Simulation summary

- TiC (Fm$\bar{3}$m), vacancy-assisted gallium migration, substituting for C, as a complex with a vacant C site: r²SCAN magnetic moment of Ga in the lowest-energy state 0 μB, ground-state relaxation volume 12.5 Å^3, shortest Ga–Ti interatomic distance in the most stable configuration 2.38 Å, shortest Ga–C interatomic distance in the most stable configuration 3.06 Å